Computed values

Si-N bond scission by aqueous HF in SiF₃-NHSiH₃ (a model cluster for Si3N4), 4 further explicit waters, etchant at 1 mol/L, an alternative to the lowest path found, associative path | r2SCAN-D4/SMD//B3LYP-D4 (remark: this method missed its lab check; ωB97M-V's Si-N barriers are far below those from measured etch rates) | activation free energy at 25 °C (largest rise from the reactants or any earlier minimum): 41.7 kJ mol⁻¹
HF-mediated aqueous cleavage, with H₃O⁺, of the Si-Si bond of Si(OH)F-Si on a cage edge, in a ten-atom silicon cluster model capped with H mimicking a (100) face, 3 further explicit waters, etchant at 1 mol/L, its parts already together, associative path | r2SCAN-D4/SMD//B3LYP-D4 (remark: this method missed its lab check) | activation free energy at 25 °C (largest rise from the reactants or any earlier minimum): 89.6 kJ mol⁻¹ | base-10 logarithm of the per-bond Eyring rate in s⁻¹ at 25 °C and a pre-associated etchant concentration of 1 mol L⁻¹: -2.9
the aqueous cleavage of the Si-N bond of SiF2-NH in the ring SiF2NH(SiH2NH) (a cluster model of silicon nitride) by OH⁻, 3 further explicit waters, etchant at 1 mol/L, associative path | ωB97M-V/SMD//B3LYP-D4 (remark: this method missed its lab check; ωB97M-V's Si-N barriers are far below those from measured etch rates) | activation free energy at 25 °C (largest rise from the reactants or any earlier minimum): 36.7 kJ mol⁻¹ | log10 of the Eyring rate constant per bond (s⁻¹) at 25 °C and 1 M etchant: 6.4 | log10 k_Eyring (second order, per bond, k in L mol⁻¹ s⁻¹, dilute limit, 25 °C): 6.4
aqueous-phase H₂O₂ oxidation of the Si(SiH₃)(OH)₂-SiH₃ cluster model of Si at its Si-Si bond, 1 further explicit water, etchant at 1 mol/L, multistep oxidation | ωB97M-V/SMD//B3LYP-D4 (remark: this method missed its lab check) | activation free energy at 25 °C (largest rise from the reactants or any earlier minimum): 105.6 kJ mol⁻¹ | log10 of the Eyring rate constant per bond (s⁻¹) at 25 °C and 1 M etchant: -5.7 | log10 k_Eyring (second order, per bond, k in L mol⁻¹ s⁻¹, dilute limit, 25 °C): -5.7
aqueous-phase H2O + SiH₃-SiH₃ step cleaving the Si-Si bond (cluster representation of silicon), 2 further explicit waters, in pure water, an alternative to the lowest path found, direct path with no adduct | ωB97M-V/SMD//B3LYP-D4 (remark: this method missed its lab check) | activation free energy at 25 °C (largest rise from the reactants or any earlier minimum): 151.6 kJ mol⁻¹
aqueous-phase scission of the zinc–tellurium bond in Zn(OH)(H₂O)₂-TeH (a molecular model for ZnTe) by the OH⁻ ion, 3 further explicit waters, etchant at 1 mol/L, hydrolysis | LC-ωPBE-D3(BJ)/SMD//B3LYP-D4 (remark: this method missed its lab check; the metal has fewer neighbors than in many solids, so may react far more easily than its film; the metal may hold too few waters; ωB97M-V's barriers on metals are below measured ones) | activation free energy at 25 °C (largest rise from the reactants or any earlier minimum): 42.4 kJ mol⁻¹ | log10 of the Eyring rate constant per bond (s⁻¹) at 25 °C and 1 M etchant: 5.4
Si-N cleavage reaction in silicon nitride wet etching by aqueous H₂PO₄⁻ (model cluster Si(NH₂)(OH)₂-NH₂), 3 further explicit waters, etchant at 1 mol/L, associative path | r2SCAN-D4/SMD//B3LYP-D4 (remark: this method missed its lab check; ωB97M-V's Si-N barriers are far below those from measured etch rates) | activation free energy at 25 °C (largest rise from the reactants or any earlier minimum): 21.8 kJ mol⁻¹ | log10 of the Eyring rate constant per bond (s⁻¹) at 25 °C and 1 M etchant: 9.0
Si-O bond hydrolysis of Si(OH)₃-OGe(OH)₃ (model of SiGe oxide) in water, aided by NH₃, 3 further explicit waters, etchant at 1 mol/L, associative path | ωB97M-V/SMD//B3LYP-D4 (remark: this method missed its lab check) | activation free energy at 25 °C (largest rise from the reactants or any earlier minimum): 54.6 kJ mol⁻¹ | log10 of the Eyring rate constant per bond (s⁻¹) at 25 °C and 1 M etchant: 3.2 | log10 k_Eyring (second order, per bond, k in L mol⁻¹ s⁻¹, dilute limit, 25 °C): 3.4
In–O bond cleavage in the In silicate cluster model [In(OH)₃-OSi(OH)₃]⁻ by HF₂⁻ in aqueous solution, 3 further explicit waters, etchant at 1 mol/L, a path on which the metal first binds the new group | r2SCAN-D4/SMD//B3LYP-D4 (remark: this method missed its lab check; continuum solvation is poor at so high a charge; the metal has fewer neighbors than in many solids, so may react far more easily than its film; the metal may hold too few waters; ωB97M-V's barriers on metals are below measured ones; forms with a further bridge, which can be much lower, were left out) | activation free energy at 25 °C (largest rise from the reactants or any earlier minimum): 20.8 kJ mol⁻¹
F⁻-induced Si-N bond cleavage of Si(NH₂)₂-NH within the Si(NH₂)₂NH(SiH₂NH)₃ ring in aqueous solution, modelling silicon nitride, 3 further explicit waters, etchant at 1 mol/L, an alternative to the lowest path found, associative path | ωB97M-V/C-PCM//B3LYP-D4 (remark: this method missed its lab check; ωB97M-V's Si-N barriers are far below those from measured etch rates) | activation free energy at 25 °C (largest rise from the reactants or any earlier minimum): 98.2 kJ mol⁻¹
the aqueous oxidation of the Ge-Si bond of Ge(OH)2F-SiH3 (a cluster model of SiGe) by peracetic acid, 3 further explicit waters, etchant at 1 mol/L, multistep oxidation | ωB97M-V/C-PCM//B3LYP-D4 (remark: this method missed its lab check; ωB97M-V's barriers for Ge and SiGe are far above those from measured etch rates) | activation free energy at 25 °C (largest rise from the reactants or any earlier minimum): 67.7 kJ mol⁻¹ | log10 of the Eyring rate constant per bond (s⁻¹) at 25 °C and 1 M etchant: 0.9
breaking of the Si–P bond of cluster Si(OH)₃–PH₂ (model of phosphorus-doped Si) by HF₂⁻ ions in water, 3 further explicit waters, etchant at 1 mol/L, associative path | r2SCAN-D4/SMD//B3LYP-D4 (remark: this method missed its lab check) | activation free energy at 25 °C (largest rise from the reactants or any earlier minimum): 47.0 kJ mol⁻¹ | log10 of the Eyring rate constant per bond (s⁻¹) at 25 °C and 1 M etchant: 4.6
cleavage of the Ga–As bond by HF in water for the Ga(OH)₂(H₂O)-AsH₂ cluster model of GaAs, 6 further explicit waters, etchant at 1 mol/L, an alternative to the lowest path found, a path on which the metal first binds the new group | ωB97M-V/SMD//B3LYP-D4 (remark: this method missed its lab check; the metal has fewer neighbors than in many solids, so may react far more easily than its film; the metal may hold too few waters; ωB97M-V's barriers on metals are below measured ones) | activation free energy at 25 °C (largest rise from the reactants or any earlier minimum): 84.2 kJ mol⁻¹
Ge-Ge bond cleavage by HF in the germanium cluster model Ge(OH)₂F-GeH₃ in water, 3 further explicit waters, etchant at 1 mol/L, associative path | ωB97M-V/C-PCM//B3LYP-D4 (remark: this method missed its lab check; ωB97M-V's barriers for Ge and SiGe are far above those from measured etch rates) | activation free energy at 25 °C (largest rise from the reactants or any earlier minimum): 177.2 kJ mol⁻¹ | log10 of the Eyring rate constant per bond (s⁻¹) at 25 °C and 1 M etchant: -18.2
the aqueous oxidation of the Si-Si bond of Si(OH)2-Si on an edge of a ten-atom cage cut from silicon and capped with H, as on a (100) face (a cluster model of silicon) by ClO⁻, 3 further explicit waters, etchant at 1 mol/L, an alternative to the lowest path found, multistep oxidation | PBE0-D3(BJ)/SMD//B3LYP-D4 (remark: this method missed its lab check; only the oxidant's O transfer was searched, and its Cl transfer may be much faster) | activation free energy at 25 °C (largest rise from the reactants or any earlier minimum): 52.3 kJ mol⁻¹
aqueous cleavage of the Si-B bond of SiH2(OH)-BH3⁻ (a cluster model of boron-doped silicon) by OH⁻ with N(CH3)4⁺, 3 further explicit waters, etchant at 1 mol/L, its parts already together, direct path with no adduct | PBE0-D3(BJ)/SMD//B3LYP-D4 (remark: this method missed its lab check) | activation free energy at 25 °C (largest rise from the reactants or any earlier minimum): 134.0 kJ mol⁻¹ | base-10 logarithm of the per-bond Eyring rate in s⁻¹ at 25 °C and a pre-associated etchant concentration of 1 mol L⁻¹: -10.7